| compound | symmetry | system | method | defect formation energy [eV] |
|---|---|---|---|---|
| Tl4RhRu3O14 | #51 | neutral O vacancy, O-rich limit | r²SCAN | 0.47 |
| Zr7RhCdIn | P4/mmm | neutral In vacancy, In-rich | GGA-PBEsol | 3.93 |